First-principles data

compound; symmetry; method; calculated band gap [eV]
Sc2Ag3; I4/mmm; r2SCAN+D3(BJ)-ATM; 0.00